* NbAsO₄(100) surface (space group No. 14): r²SCAN+D3 IP 7.35 eV
* ScAlO₃ perovskite, Cl interstitial: the study of a defect (r²SCAN, against HSE06's band edges) defect formation energy E_f (EF at midgap, most favorable chemical potentials) 9.39 eV, interstitial incorporation energy of chlorine from its elemental phase, with the Fermi level at the centre of the band gap 8.19 eV
* Mg3BiN (space group P63/mmc): r2SCAN meta-GGA G 48 GPa, Young's modulus of elasticity 118 GPa
* BaLu₂Se₄ (barium lutetium selenide) (space group No. 62): r²SCAN+rVV10 magnetic moment 0.00 μ_B/atom
* ScInAl₂O₆ (scandium indium aluminum oxide) (space group No. 164): r2SCAN meta-GGA mean atomic volume 10.6 A^3/atom
* Si(100) surface: r2SCAN meta-GGA IP 5.12 eV [measured: ionisation energy 5.3 eV (diamond, single crystal, (100) face, clean 2x1 reconstructed surface)]
* Hf5Pb2B8 (space group C2/m): r2SCAN meta-GGA enthalpy of formation -0.83 eV/atom
* La-Al compound LaAl₄ (space group No. 139): r2SCAN meta-GGA mean atomic volume 21.2 A^3/atom
* Zr-Mn-Fe-Ni compound Zr₄Mn₃Fe₃Ni₂ (space group No. 187): r2SCAN meta-GGA crystal density 7.32 g/cc, energy above the lowest-energy combination of other phases 51 meV atom⁻¹, energy of cohesion 4.85 eV/atom, D(EF) 0.71 per eV per atom
* SrBiAlTiO₆(022̄1) surface (space group No. 146): r2SCAN meta-GGA E_surf 1.11 J/m²
* ScInSe₂ (scandium indium selenide) (space group No. 160): r²SCAN+rVV10 K0 47 GPa
* Pd₄S (palladium sulfide) (space group No. 114), (112) face: r2SCAN meta-GGA E_surf 1.16 J/m²
* Ta₂WSi₂N₆ (space group No. 63): r2SCAN meta-GGA magnetic moment 0.00 μ_B/atom
* MgAl₆SiP₈ (space group No. 6): r2SCAN meta-GGA K0 87 GPa
* InSn₄Te₂ (indium tin telluride) (space group No. 160): r2SCAN meta-GGA crystal density 5.65 g/cc, energy above the lowest-energy combination of other phases 34 meV atom⁻¹, energy of cohesion 3.03 eV/atom
* Zn₂Sn₃Ta₂O₁₃ (zinc tin tantalum oxide) (space group No. 2), (101) face: r2SCAN meta-GGA IP 7.12 eV
* Li2GaTi2IrO8 (space group P212121): r²SCAN+U enthalpy of formation -2.45 eV/atom
* zincblende BP (space group No. 216): HSE06 hybrid DFT magnetic moment 0.00 μ_B/atom
* BaPb3O4 (space group P-62c): r2SCAN meta-GGA DOS effective mass of electrons mde 0.42 m₀, valence-band DOS effective mass 2.07 m₀, r²SCAN mean hole effective mass mh* 1.30 m₀, minimum energy separation to the next conduction band for states near the CBM 0.08 eV, m*e along the lightest axis 0.32 m₀, electron effective mass in the heaviest direction 0.76 m₀
* SrCaBe(SO₄)F₄ (space group No. 119): r²SCAN+rVV10 enthalpy of formation -3.18 eV/atom
* Sr₂CoScPO₃ (space group No. 129), neutral O vacancy, under oxygen-rich conditions: r2SCAN meta-GGA E_form 6.04 eV
* LiMgCdGaO4 (space group Pc): G0W0 from r²SCAN, before the exciton theoretical fundamental gap from G0W0 without electron–hole interaction 4.57 eV
* Y₃IrO (yttrium iridium oxide) (space group No. 63), (010) face: r2SCAN meta-GGA adsorption energy of the undissociated H₂ molecule with the r²SCAN meta-GGA -0.10 eV
* Ti-Cu-Pb compound Ti₂Cu₄Pb (space group No. 63): r2SCAN meta-GGA theoretical band gap 0.00 eV